Q: What does PBE give for WGeO<sub>4</sub> (I-4m2, no. 119)?
A: The formation energy is -1.70 eV atom⁻¹.

Q: What does PBEsol give for magnesium metastannate (R3c, no. 161) (under uniaxial strain of -3% in the [0001] direction, other dimensions fixed)?
A: The average nearest-neighbor distance is 2.020 Å, the shortest O–neighbor distance in the first coordination shell is 2.018 Å and the longest center-to-vertex distance in the O coordination polyhedron is 2.151 Å.